Calculated properties

In experiments on SiP (Cmc21), the formation enthalpy is -62 kJ/mol (298 K, relative to white phosphorus). At the BEEF-vdW, with its ensemble's spread level, orthorhombic SiP shows a formation enthalpy of -0.17 eV/atom.